DFT results

formula  space group  case  method  remark  result  measured
Co2HfSi2  I4/mmm, no. 139  substitutional magnesium on the cobalt site (Mg_Co), site fraction 1/10  r²SCAN  -  lattice constant a 3.728 Å; lattice constant c 9.665 Å; mean distance from the doped site to its 4 nearest neighbours 2.388 Å; change in volume per atom 2.780 %  -
LiAgAlGaS4  I-4, no. 82  -  optB88-vdW  -  hole mass (harmonic mean over directions) 1.574 m_e; energy of mixing from LiAgAl2S4 and LiAgGa2S4 in the I-4 structure 2.447 meV/atom  -
Pt3Cu(1 1 0) surface  P4/mmm, no. 123  thickness t = 9.7 Å  vdW-DF3-opt2  doubtful: it includes the strain energy of another functional's geometry  surface energy 2.22 J/m2  -
VCo2Si3  R3m, no. 160  substitutional nickel on the cobalt site (Ni_Co) (next to 7 Si and 1 V), site fraction 1/8  HISS+SOC  -  density of states within about 0.4 eV of the Fermi level 0.212 states/eV per atom  -
HfTiO4  Pnc2  Pd substituting for Ti, 1 in 4  evGW0@PBEsol  -  calculated widest gap near the Fermi level 3.161 eV; calculated gap between filled and empty levels 3.161 eV  HfTiO4 (orthorhombic, Pbcn): optical gap = 3.42 eV (film, annealed, indirect allowed transition, XPS Hf:Ti 0.38:0.62, optical absorption)
NaNiO2  Pmmn  (100) surface, 11.2 Å film  r²SCAN  -  mean distance to the nearest neighbour 1.949 Å; distance between the film's outermost nuclei 10.04 Å; shortest distance between two atoms 1.742 Å  -
Pt7Cu  Fm-3m, no. 225  substitutional magnesium on the copper site (Mg_Cu), site fraction 1/4  HSE06  doubtful  substitution energy -2.31 eV  -
Ti3Sn  Pm-3m, no. 221  substitutional lutetium on the tin site (Lu_Sn), site fraction 1/8  r²SCAN  -  lattice constant a 4.166 Å; mean distance from the doped site to its 12 nearest neighbours 2.968 Å; change in volume per atom 0.825 %  -
Sc4Rh2PtGa  R-3m, no. 166  neutral scandium vacancy defect (Vac_Sc) (14-fold site), 32-atom simulation cell, with respect to the elemental phases  r²SCAN+SOC  -  defect formation energy 1.90 eV  -
Ti4Fe2PdPtSb4  I-4, no. 82  -  PBEsol  doubtful  hole mass (harmonic mean over directions) 0.714 m_e  -
Ca4MgGa3  P4/mmm, no. 123  substitutional germanium on the gallium site (Ge_Ga) (site 1 of 3), site fraction 1/12  r²SCAN  -  lattice constant a 5.247 Å; lattice constant c 7.381 Å; mean distance from the doped site to its 8 nearest neighbours 3.139 Å; change in volume per atom -0.309 %  -
LaY3Sc4Pt8  I4/mmm  -  PBEsol  -  volume 19.3 Å³/atom  -
KSmF4  Pnma  (001) surface, 15.3 Å film  r²SCAN  doubtful: it includes the strain energy of another functional's geometry  surface energy 0.48 J/m2  -
Cu9Zn2Ge  P4/mmm  Cd substituting for Zn, 1 in 8  PBEsol  -  substitution energy 0.62 eV  -
Sc2AsS  R-3m, no. 166  -  PBEsol  -  elastic constant C13 68.29 GPa; elastic constant C33 159.5 GPa; elastic constant C44 83.47 GPa; Poisson's ratio (Hill average) 0.234; longitudinal speed of sound in a polycrystal 6.442 km/s; transverse speed of sound in a polycrystal 3.796 km/s  -
Pb5SSe2Te2(1 0 0) surface  Immm, no. 71  thickness t = 8.8 Å  HSE06  -  surface energy 0.19 J/m2  -